Cs2TlSbF6 (No. 146) by r2SCAN → me* 0.80 m0
Co2CrO5 (No. 15) by r²SCAN+U → me* 2.70 m0
C14H14Cl2N4Pb (No. 13) by r²SCAN+rVV10 → me* 16.00 m0
Al2TiI2Br6 (C2/m) by r²SCAN+U+rVV10 → me* 41.00 m0
C5H3BrOS (No. 14) by r²SCAN+rVV10 → me* 8.20 m0
Li3TbEr2Se6 (C2/m) by r2SCAN → me* 0.44 m0
C17H14N4S (No. 4) by r²SCAN+rVV10 → me* 5.90 m0
Rb2Re3S6 (C2/c) by r2SCAN → me* 2.10 m0